Calculated properties

Formula, Space group, Method, Lowest optical phonon frequency at Γ (imaginary shown as negative) [cm⁻¹]
tetragonal Co2Si2Ti, I4/mmm, PBEsol, 175.6